## WMoS4 (Cmm2, orthorhombic)
r2SCAN+rVV10 results
mean Bader charge on tungsten atoms: 1.48 e
mean Bader charge on molybdenum atoms: 1.29 e
mean Bader charge on sulfur atoms: -0.69 e

## Hf3ZrIn2C2 (P3m1, trigonal)
r2SCAN meta-GGA results
shear modulus G: 98.5 GPa
Young's modulus (Y): 238 GPa
lateral contraction ratio ν: 0.21
mass per unit volume: 10.3 g/cc
K: 135 GPa
AU: 0.06

## PdPtCuSn (I-4m2, tetragonal)
r2SCAN meta-GGA results
number of 4d electrons per palladium atom in filled states: 9.4
DOS-weighted average of E − EF over occupied Pd 4d states: -3.58 eV
number of 5d electrons per platinum atom in filled states: 9.1
DOS-weighted average of E − EF over occupied Pt 5d states: -3.77 eV
number of 3d electrons per copper atom in filled states: 9.8
DOS-weighted average of E − EF over occupied Cu 3d states: -2.85 eV

## TiNiIrAl (F-43m, cubic)
r2SCAN meta-GGA results
mean Bader charge on titanium atoms: 1.51 e
mean Bader charge on nickel atoms: -0.63 e
mean Bader charge on iridium atoms: -2.85 e
mean Bader charge on aluminum atoms: 1.96 e